Simulation summary

Compound & System & Method & 2M_S at R = 0.7 Å & 2M_S at R = 0.8 Å & 2M_S at R = 0.9 Å & 2M_S at R = 1 Å & 2M_S at R = 1.1 Å & 2M_S at R = 1.2 Å \\
\hline
an isolated pair of neutral Ti and Hg atoms & lowest electronic state found, spin-unrestricted & scalar-relativistic r2SCAN & 4 & 4 & 4 & 4 & 4 & 4 \\